Calculated properties

Within r²SCAN+rVV10, one Rh atom on free-standing monolayer 1H-MoS2 with three empty S columns about one ring (where it lands) (remark: this method missed its lab check) is found to have a distance from the sheet's mid-plane of 1.50 angstrom.

Within ωB97X-D3(BJ), gaseous PClBr2 (name: dibromochlorophosphine) is found to have a harmonic frequency 1 of 6 (lowest to highest) of 126 cm-1, a harmonic frequency 2 of 6 (lowest to highest) of 153 cm-1, a harmonic frequency 3 of 6 (lowest to highest) of 206 cm-1, a harmonic frequency 4 of 6 (lowest to highest) of 426 cm-1, a harmonic frequency 5 of 6 (lowest to highest) of 431 cm-1 and a harmonic frequency 6 of 6 (lowest to highest) of 529 cm-1.

Si-site Al (Al(Si)) in β-silicon nitride (1E20 defects/cc, defect charge -1, free-carrier scattering off) was studied in PBEsol (partly with r²SCAN force constants) + T-matrix and Boltzmann transport (remark: the same calculation in r2SCAN missed its lab check on dopants that give free carriers; the defect's scattering is probably a little low; this method makes the pure crystal's conductivity far too high), where its mode-averaged phonon-defect scattering rate at ν = 2 THz equals 0.16 ns⁻¹, its mode-averaged phonon-defect scattering rate at ν = 3 THz equals 1.5 ns⁻¹, its mode-averaged phonon-defect scattering rate at ν = 4 THz equals 2.3 ns⁻¹, its mode-averaged phonon-defect scattering rate at ν = 6 THz equals 19 ns⁻¹, its mode-averaged phonon-defect scattering rate at ν = 8 THz equals 48 ns⁻¹ and its mode-averaged phonon-defect scattering rate at ν = 12 THz equals 43 ns⁻¹.

the gas-phase reaction Fe(C6H6)(C4H6) → Fe(C6H6) + butadiene (C4H6: butadiene) was studied in PBE0-D3(BJ), where its shortest Fe-C distance to the leaving ligand in the reactant equals 1.989 angstrom, its largest Fe-C separation between the centre and the leaving ligand in the reactant equals 2.044 angstrom, its summed Wiberg-Mayer bond order to the departing ligand equals 1.97, its Σq_Bader over the atoms of the leaving ligand, reactant state equals -0.53 e and its unrelaxed electronic dissociation energy equals 408 kJ mol⁻¹.

Within RPBE//r²SCAN+rVV10, the etch step *Hf + *OH + HI(g) → *Hf-I + H2O(g) (HI turning OH into H2O) on hydroxylated monoclinic HfO2(001) surface bearing 7.6 bridging OH/nm² (1.06 nm² supercell) (remark: not checked against measurements) is found to have an adsorption energy of the unreacted molecule (negative = exothermic) of 0.15 eV, an energy of the separated products relative to the separated reactants of 0.03 eV, a reaction energy from the separated reactants to the adsorbed products, before desorption of -0.28 eV and an E_des of the gaseous product of 0.31 eV.

Within PBEsol, an anatase TiO2 supercell of 8 formula units with 4 Al and 4 Ta substituting for Ti (lowest-energy config. found, stress = 0, SG P2/c, ideal anatase axes, a ≤ b) (remark: the same calculation in PBEsol on the r2SCAN+rVV10 structure missed its lab check) is found to have an optical relative permittivity parallel to a of 4.04, an ε∞ (E ∥ b) of 4.04 and an ε∞ along c of 4.17.

The reaction CoCp(CO)2 → CoCp(CO)2* (between the inhibitors; CoCp(CO)2 = dicarbonyl(cyclopentadienyl)cobalt) at a full inhibitor layer of (dimethylamino)trimethylsilane (bound by SiMe3(NMe2) → SiC5H14N* + ½ H2; 1.9 per nm²) on bare Ru(0001) surface (surface cell area 1.57 nm²) was studied in r²SCAN+rVV10 (remark: not checked against measurements; the inhibitors move aside, over an unknown barrier; the top may be a constrained point on the way into the layer), where its transition-state energy relative to the separated reactants equals 0.32 eV and its transition-state energy relative to the adsorbed state equals 0.75 eV.

Within B2GP-PLYP-D3(BJ)//ωB97X-D3(BJ), the reaction GeF2Cl2(g) → GeFCl2(g) + F(g) (remark: not checked against measurements) is found to have a ΔE_diss(0 K) of 5.16 eV.

the gas-phase dissociative electron attachment e⁻ + TiCp(OH)3 → TiCp(OH)2 + OH⁻ was studied in PBE0-D3(BJ)//ωB97X-D3(BJ) (remark: not checked against measurements), where its 0 K thermochemical threshold energy equals 2.28 eV.

Within B3LYP-D4/C-PCM, the combined attack of HF and H3O⁺ on a Si(NH2)3-NHCH3 cluster representing SiCN with Si–N bond rupture in aqueous medium (3 additional explicit water molecules, 1 M preassociated etchant, associative pathway) (remark: this method missed its lab check; probably overstates the barrier, as another protonated group would leave first; ωB97M-V's Si-N barriers are far below those from measured etch rates) is found to have an increase in Gibbs energy at 25 °C across the pair of points setting the barrier in ωB97M-V of 37.8 kJ mol⁻¹.

Within transition-state theory on optB88-vdW//r²SCAN+rVV10, the reaction O-[C4H12NSi]* + Hf(NO3)4 → O-Hf(NO3)3* + [C4H12NSi]NO3 at a full inhibitor layer of bis(dimethylamino)dimethylsilane (bound by SiMe2(NMe2)2 + H* → SiC4H12N* + C2H7N; 2.1 per nm²) on amorphous SiO2 surface with an OH density of 4.1 nm⁻² (at a gas pressure of 10 Pa, in a 1.45 nm² simulation cell) (remark: not checked against measurements; one patch of a glass that a learned potential made; the slab has a lower form; with estimated vibrations) is found to have a log10 of the net turnover frequency in s⁻¹ at 150 °C, neglecting competing reactions of -21.7, a log10 of the net turnover frequency in s⁻¹ at 250 °C, neglecting competing reactions of -18.0 and a log10 of the net turnover frequency in s⁻¹ at 350 °C, neglecting competing reactions of -15.5.

An O atom (bonded to 3 Ga; 2.46 Å from the defect) at an O vacancy holding two H (charge 0; as two H on metals; the missing O was bonded to 3 Ga; nearest metals Ga at 1.9 Å, Ga at 2.0 Å, Ga at 2.4 Å, Ga at 3.3 Å and Ga at 3.4 Å) in amorphous Ga-Zn mixed oxide with a molar Ga-to-Zn ratio of 2:1 was studied in HSE06 on r²SCAN geometries (remark: such values missed their lab check; a learned potential made the glass; the sign means little, as η is near 1), where its electric quadrupole coupling constant C_Q of the O-17 nucleus equals 4.75 MHz.

gaseous InH3(C2H4)⁻ (doublet, anion of: (ethylene)trihydridoindium) was studied in ωB97X-D3(BJ), where its Hirshfeld charge q(In) equals 0.13 e, its stockholder (Hirshfeld) charge on each H atom attached solely to the central In equals -0.23 e, its net charge on the bound ethylene molecule from Hirshfeld population analysis equals -0.44 e, its Hirshfeld spin density on In equals 0.11, its lowest net Hirshfeld spin on a single-atom hydrogen ligand of the indium center equals 0.00 and its highest Hirshfeld spin population on one terminal hydrogen atom bound to the central indium equals 0.03.

Within HSE06 on r²SCAN geometries, a Ga atom (bonded to 4 O; 3.69 Å from the defect) at an O vacancy (charge +2; the missing O was bonded to 2 Ga and 2 Zn; nearest metals Zn at 1.8 Å, Zn at 2.5 Å, Ga at 2.5 Å, Ga at 2.6 Å and Zn at 3.5 Å) in amorphous InGaZnO4 of low density (5.24 g/cm³) (remark: such values missed their lab check; a learned potential made the glass; includes a lasting rearrangement of the glass; the sign means little, as η is near 1) is found to have a C_Q(⁷¹Ga) of 15.4 MHz.

Within B2GP-PLYP-D3(BJ)//ωB97X-D3(BJ), the gas-phase dissociative ionization e⁻ + GaMe(vinyl) → Ga(vinyl) + CH3⁺ + 2 e⁻ (remark: not checked against measurements) is found to have a 0 K thermochemical threshold energy of 11.13 eV.

An As interstitial (As(i)) in rhombohedral barium titanate was studied in DD-RSH-CAM (remark: a lower state may be missing; this method missed its lab check), where its (3+/1+) level relative to the valence band maximum equals 3.82 eV, its (3+/1+) level's depth below the conduction band minimum equals 1.48 eV, its (1+/1-) level relative to the valence band maximum equals 4.03 eV and its (1+/1-) level's depth below the conduction band minimum equals 1.27 eV.